First-principles data

Within DFT-HSE06, NaPbCoH6 (sodium lead cobalt hydride) (Cm, #8) is found to have a computed band gap of 2.67 eV.
Li2PtIn (F-43m) was studied in DFT-r2SCAN, where its computed band gap equals 0.00 eV.